DFT results

With PBEsol, we obtain for VWSn (space group I4/mmm) a bulk modulus B of 155 GPa.

Calculations on Co3V(0001) surface (space group R-3m) (film thickness 8.0 Å) with PBEsol (remark: doubtful) yield a surface energy σ of 2.92 J/m2.

With optB88-vdW, we obtain for Al12Mo3Ti (space group Cm) (remark: doubtful: the average over energy may be far from the value at the Fermi level itself, and can even change the other way) a DOS within ~0.4 eV of EF of 0.389 states/eV per atom.

Experimentally, undoped NOTa (P21/c) has a band gap of 2.5 eV (approximate value). Calculations on P on the N site (P_N) in baddeleyite-type NOTa (12.5% P-doped) with HSE06 yield a calculated largest gap near EF of 2.172 eV and a calculated energy gap between occupied and unoccupied states of 2.172 eV.

Calculations on Fe on the B site (Fe_B) in cubic boron arsenide (space group F-43m) (on 1 of 27 sublattice sites) with r2SCAN+rVV10 yield a substitution energy of 2.70 eV.

Calculations on Ba6In2O (space group P21/c) with PBEsol yield a DOS within ~0.4 eV of EF of 0.940 states/eV per atom.

With r2SCAN, we obtain for a neutral La vacancy (V_La) (next to 4 Pd and 8 Si) in La2PdSi3 (space group Fmmm) (24-atom supercell) an average displacement of first-nearest-neighbor atoms away from the defect site of 0.019 angstrom and a largest displacement magnitude among host-lattice atoms of 0.045 angstrom.

Calculations on a neutral Co-on-Rh antisite defect (Co_Rh) (site 2 of 2) in Al4CoRh2 (space group P4/mmm) (28-atom supercell) with optB86b-vdW yield a DOS within ~0.4 eV of EF of 0.480 states/eV per atom.

Calculations on BaGaPt (space group P213) with HISS yield a calculated electronic band gap of 0.00 eV.

With r2SCAN, we obtain for Sc2ZrNiCu2AlGa2 (space group Amm2) an average distance from Ga to its 12 nearest neighbors of 2.813 angstrom.

With PBEsol, we obtain for Sn substituting for Mg in MgNiN (space group P42/mmc) (1 in 8) a substitution energy of 2.40 eV.

Calculations on Sb on the Bi site (Sb_Bi) in Au4BiIn7 (space group P-43m) (on 1 of 4 sublattice sites) with SevenNet-l3i5 (machine-learned potential) yield a substitution energy of 0.03 eV.

With r2SCAN, we obtain for Bi on the Te site (Bi_Te) (next to 3 Cd and 1 Hg) in Cd5HgSe4Te2 (space group Cm) (on 1 of 6 sublattice sites) an a of 16.56 angstrom, a length of lattice vector b of 4.372 angstrom, a unit cell dimension c of 10.69 angstrom, a doped-site bond distance d_avg, averaged over the 4 nearest neighbours of 2.830 angstrom and a relative change in volume per atom of 0.122 %.

Calculations on a neutral Al vacancy (site 1 of 3) in Ga4Al3N5P2 (space group Cm) (28-atom cell, from the pure elements) with HSE06 (remark: doubtful: it includes the strain energy of another functional's geometry) yield an E_f of 4.20 eV.

Calculations on a (110) film of MgIr4 (about 13 Å thick ({210} on the underlying cubic axes), with Pt for the outermost Ir) with optB88-vdW yield a DOS within ~0.2 eV of EF of 0.983 states/eV per atom.

With BEEF-vdW, we obtain for G-phase Al16Ni7Ti6 a DOS within ~0.4 eV of EF of 0.442 states/eV per atom.